With DFT (r2SCAN), we obtain for Ni3La2Si in P63/mmc a nearest neighbours (Ni–Si) of 2.50 Å and a nearest neighbours (La–Ni) of 2.97 Å.

Calculations on double perovskite Ba2NaIO6 with DFT (r2SCAN) yield an elastic constant (C11) of 159 GPa, an elastic constant (C12) of 51.9 GPa and an elastic constant (C44) of 53.8 GPa.

Calculations on Li2CdNpF8 in I-4 with r²SCAN+U yield an energy of formation of -3.3 eV per atom.

Calculations on C13H11CuN3O6 in P-1 with r²SCAN+rVV10 yield a net moment of 0.0 μB per atom.

With DFT (r2SCAN), we obtain for TiPTe in Immm a field gradient Vzz (Ti) of 2.53 ×10²¹ V/m², a field gradient's asymmetry (Ti) of 0.97, a quadrupole coupling size (Ti) of 15.1 MHz, a highest NQR line (Ti) of 2.91 MHz, a field gradient Vzz (P) of 5.62 ×10²¹ V/m² and a field gradient's asymmetry (P) of 0.16.

With r²SCAN shifted to the HSE06 gap, we obtain for LiNa4IO6 in C2/m an onset of direct absorption at 1 per μm of 4.83 eV, a computed onset above band gap of 0.69 eV, an onset of direct absorption at 10 per μm of 5.51 eV, a direct absorption at 589 nm of 0.00 per μm and an efficiency of an ideal solar cell 0.5 μm thick by direct absorption of 0.0 %.

Calculations on CH2O2·HF in Pnma with r²SCAN+rVV10 yield an electron density of states mass of 9.4 m_e, an effective density of conduction states at 300 K of 7.3e+20 per cm³, a distance to the next conduction band of 0.00 eV, a hole mass of 3.8 m_e, a hole density of states mass of 9.3 m_e and an effective density of valence states at 300 K of 7.1e+20 per cm³.

With DFT (r2SCAN), we obtain for FeTi2As in P21/m an energy of formation of -0.5 eV per atom.

Calculations on AuRh2Y2 in P4/mbm with DFT (r2SCAN) yield a resistivity times mean free path along worst axis of 18.3 ×10⁻¹⁶ Ω m².

Calculations on Au4Zr3Ge2 in P-62m with DFT (r2SCAN) yield an interband ε2 (0.5 eV) of 41, an interband ε2 (0.75 eV) of 24, an interband ε2 (1 eV) of 18, an interband ε2 (1.25 eV) of 20, an interband ε2 (1.5 eV) of 21 and an interband ε2 (2 eV) of 21.

With r²SCAN + SOC, we obtain for CaLiN in Pnma a valence spin splitting of 0.00 meV, a valence spin splitting coefficient α of 0.00 eV Å, a conduction spin splitting of 0.00 meV and a conduction spin splitting coefficient α of 0.00 eV Å.

Calculations on K3TeS2 in P-62m with r²SCAN+rVV10 yield an electron density of states mass of 2.9 m_e, an effective density of conduction states at 300 K of 1.2e+20 per cm³, a distance to the next conduction band of 0.65 eV, a hole mass of 1.4 m_e, a hole density of states mass of 3.8 m_e and an effective density of valence states at 300 K of 1.9e+20 per cm³.